Simulation summary

1. TlIn3P4 [I-42m]: HSE06 theoretical minimum direct energy gap 0.93 eV, theoretical band gap including spin-orbit coupling 0.89 eV
2. LiCr2Mo3O12 [P-1], (100) surface: the study of adsorption in HSE06+D4 (starting from r2SCAN's structures) E_ads of OH (HSE06+D4) 0.01 eV
3. Hf5Ru8In5 [I4/m]: r2SCAN theoretical band-gap energy 0.00 eV
4. CaTaN2 [R-3m]: r2SCAN+rVV10 volume per atom 11.9 Å3/atom
5. LiCuO2 [Pnma]: r2SCAN weighted surface energy of the Wulff shape 0.64 J/m^2, relative area of the most exposed facet family in the Wulff construction 53 %, Wulff shape flatness 1.62, elongation of the equilibrium morphology 2.49, sphericity of the Wulff shape 0.73, nanoparticle formation energy (size 5 nm) -1.183 eV/atom
6. ZrBr3 [Fddd]: r2SCAN+rVV10 E_f -1.56 eV/atom; vs experimental value: ZrBr3 (phase not stated): formation enthalpy = -152 kcal/mol, or -1.65 eV/atom (298 K)
7. skutterudite PrRu4As12: r2SCAN crystal density 7.70 g/cm³, decomposition energy (negative if stable) 1 meV/atom, total DOS at the Fermi energy 0.39 per eV per atom
8. KNaBaBi3ReO13 [P-3]: vdW-DF-cx crystal density 6.09 g/cm³, decomposition energy (negative if stable) 33 meV/atom
9. Au5RuSb5BrF36 [P-1]: HSE06 theoretical band-gap energy 1.60 eV
10. Ag (metallic silver) [C2/m]: r2SCAN+rVV10 crystal density 10.34 g/cm³, decomposition energy (negative if stable) 50 meV/atom, energy of cohesion 3.12 eV/atom, total DOS at the Fermi energy 0.25 per eV per atom; vs experimental value: Ag (Fm-3m): cohesive energy = 68 kcal/mol (at 0 K); Ag (phase not stated): density = 10.5 g/cm³ (293 K, cubic)
11. NaLiZnSiTe4 [I-4]: HSE06 volume per atom 31.1 Å3/atom
12. BiAsO3(021) [Pna21]: r2SCAN (remark: may be polar) surface energy 0.40 J/m^2
13. AgV2O6 [P-1]: r2SCAN+U+rVV10 incompressibility 36 GPa
14. WO2 (tungsten(IV) oxide) [P21]: r2SCAN+U E_f -1.91 eV/atom; vs experimental value: WO2 (P21/c): formation enthalpy = -590.1 kJ/mol
15. Sn5O6 [P21/c]: r2SCAN incompressibility 25 GPa
16. KAl5Sb4Te2(001) [I-4m2]: r2SCAN+rVV10 (remark: may be polar) surface energy 0.74 J/m^2
17. InTaW8Se6S12 [P63/mmc]: r2SCAN+rVV10 weighted surface energy of the Wulff shape 0.32 J/m^2, relative area of the most exposed facet family in the Wulff construction 83 %, Wulff shape flatness 9.12, elongation of the equilibrium morphology 1
18. La3Ir2O [C2/c]: r2SCAN volume per atom 23.8 Å3/atom
19. Ti2GeO6 [Pbcn]: r2SCAN E_f -2.80 eV/atom
20. ZnSc2Se4 [P63mc]: r2SCAN+rVV10 magnetization M 0.00 Bohr magnetons per atom
21. CaMgPCl [P-3m1]: HSE06 volume per atom 25.8 Å3/atom
22. CuHgZnBeAlTe5 [C2]: r2SCAN+rVV10 E_f -0.38 eV/atom
23. scheelite-type lead molybdenum oxide(112): r2SCAN+U surface energy 0.34 J/m^2
24. Pb2O3 (dilead trioxide) [P-31m]: r2SCAN crystal density 6.03 g/cm³, decomposition energy (negative if stable) 49 meV/atom, energy of cohesion 3.89 eV/atom; vs experimental value: Pb2O3 (P21/c): density = 10.05 g/cm³ (298 K)